crystal & space group & system & theory & remark & W 4f initial-state CLS vs. W_Ga (q = +3) [eV] \\
\hline
ZnGaInO$_4$ & P2/m & W substituting for In (W$_{In}$), Ga and Zn ordered in rows, charge +3, on the In site with 6 O at 2.15 to 2.21 Å, atom: W with 6 O at 1.87 to 2.04 Å, part of the defect & r2SCAN ΔSCF & such values missed their lab check, which had only other elements & -0.18 \\